Calculated properties

amorphous silicon oxycarbide with 9% C and no H (modelled as Si42C10O64), one CH4 molecule, at one cell's bottleneck, in a ring of 10 Si, 1 C and 9 O atoms, centred 2.34 Å from the nearest atom of the undisturbed glass, closest contact H to O 2.04 Å, at the transition state
functional: r2SCAN+rVV10
remark: the glass is a bond-switching model
Bader charge q_mol of the molecule: 0.03 e
largest bond distance within the molecule: 1.088 Å
max. glass-atom displacement: 0.30 Å
strain energy E_strain of the host glass: 0.47 eV

Al(CH2CHCH2)Cl* dissociation to Al(CH2CHCH2)* + Cl* on the CoAl(110) surface exposing both Al and Co
functional: rev-vdW-DF2
remark: this method puts whole depositions too far uphill
ΔE of reaction with adsorbates at infinite separation: 0.10 eV